{"compound": "MgZr6Sb2", "space_group": "P-62m, hexagonal", "system": "121Sb Mössbauer spectroscopy", "method": "r²SCAN", "isomer shift against InSb (Sb) [mm/s]": 2.13, "quadrupole coupling (Sb) [mm/s]": -2.24, "field gradient Vzz (Sb) [×10²¹ V/m²]": 5.11, "field gradient's asymmetry (Sb)": 0.00}
{"compound": "AmScSb", "space_group": "P4/nmm, tetragonal", "system": "121Sb Mössbauer spectroscopy", "method": "r2SCAN+rVV10", "isomer shift against InSb (Sb) [mm/s]": 1.77, "quadrupole coupling (Sb) [mm/s]": -0.97, "field gradient Vzz (Sb) [×10²¹ V/m²]": 2.20, "field gradient's asymmetry (Sb)": 0.00}
{"compound": "Sc4SnCSb", "space_group": "Cmcm", "system": "121Sb Mössbauer spectrum", "method": "r²SCAN", "isomer shift against InSb (Sb) [mm/s]": 1.66, "quadrupole coupling (Sb) [mm/s]": 2.56, "field gradient Vzz (Sb) [×10²¹ V/m²]": -5.85, "field gradient's asymmetry (Sb)": 0.03}
{"compound": "Mg6Sb2N", "space_group": "Fm-3m, cubic", "system": "121Sb Mössbauer spectroscopy", "method": "r²SCAN", "isomer shift against InSb (Sb) [mm/s]": 0.38, "quadrupole coupling (Sb) [mm/s]": 0.00}
{"compound": "TlSbF4", "space_group": "P2_1/c, monoclinic", "system": "121Sb Mössbauer spectroscopy", "method": "r²SCAN", "isomer shift against InSb (Sb) [mm/s]": -6.41, "quadrupole coupling (Sb) [mm/s]": 14.48, "field gradient Vzz (Sb) [×10²¹ V/m²]": -33.0, "field gradient's asymmetry (Sb)": 0.14}
{"compound": "YPd14Sb", "space_group": "P4/mmm, tetragonal", "system": "121Sb Mössbauer spectroscopy", "method": "r²SCAN", "isomer shift against InSb (Sb) [mm/s]": 1.73, "quadrupole coupling (Sb) [mm/s]": 1.27, "field gradient Vzz (Sb) [×10²¹ V/m²]": -2.91, "field gradient's asymmetry (Sb)": 0.00}
{"compound": "Y6SbAs2Se3", "space_group": "C2/m, monoclinic", "system": "121Sb Mössbauer spectroscopy", "method": "r2SCAN+rVV10", "isomer shift against InSb (Sb) [mm/s]": 1.68, "quadrupole coupling (Sb) [mm/s]": -0.70, "field gradient Vzz (Sb) [×10²¹ V/m²]": 1.59, "field gradient's asymmetry (Sb)": 0.37}
{"compound": "Sc3SbO7", "space_group": "C2221", "system": "121Sb Mössbauer spectrum", "method": "r²SCAN", "isomer shift against InSb (Sb) [mm/s]": 8.51, "quadrupole coupling (Sb) [mm/s]": -5.44, "field gradient Vzz (Sb) [×10²¹ V/m²]": 12.4, "field gradient's asymmetry (Sb)": 0.18}